First-principles data

[rSCAN] AuMgZn2 (I4/mmm, tetragonal), same cell size and shape as MgPdZn2: density of states N(E) averaged over approximately E_F ± 0.2 eV = 0.296 states/eV per atom, mean carrier speed at the Fermi energy = 9.868 10⁵ m/s
[DFT-LDA] C5Zr4 (I4/m, tetragonal): density of states N(E) averaged over approximately E_F ± 0.2 eV = 0.445 states/eV per atom
[DFT (PBEsol)] GaPdRuTi (I-4m2, tetragonal), same cell size and shape as ZrRuPdGa: density of states N(E) averaged over approximately E_F ± 0.2 eV = 0.356 states/eV per atom, mean carrier speed at the Fermi energy = 5.254 10⁵ m/s, Drude plasma energy ħω_p averaged over directions = 4.177 eV, free-carrier plasma energy in the ab plane = 1.497 eV, c-axis unscreened plasma energy = 6.918 eV, orientationally averaged ρλ figure of merit = 15.87 10⁻¹⁶ Ω m²
[MS2] HfIn4Ta (P4/mmm, tetragonal), under biaxial strain of -2% in the (001) plane: density of states N(E) averaged over approximately E_F ± 0.2 eV = 0.415 states/eV per atom
[r2SCAN+SOC] Re3Ti5 (P4/mmm, tetragonal): density of states N(E) averaged over approximately E_F ± 0.2 eV = 1.141 states/eV per atom
[DFT (PBEsol)] CuGaGe2O6 (R3, rhombohedral): density of states N(E) averaged over approximately E_F ± 0.2 eV = 0.485 states/eV per atom, polycrystalline shear modulus in the Voigt-Reuss-Hill approximation = 65.09 GPa, VRH Young's modulus = 174.0 GPa, elastic stiffness coefficient c11 = 354.5 GPa, elastic stiffness coefficient c12 = 154.2 GPa, elastic stiffness coefficient c13 = 93.60 GPa
[MS2] CdInLaY (F-43m, cubic): density of states N(E) averaged over approximately E_F ± 0.2 eV = 0.866 states/eV per atom, mean carrier speed at the Fermi energy = 2.805 10⁵ m/s
[hybrid DFT (HSE06)] CuInPd2 (P4/mmm, tetragonal): density of states N(E) averaged over approximately E_F ± 0.2 eV = 0.215 states/eV per atom, mean carrier speed at the Fermi energy = 7.686 10⁵ m/s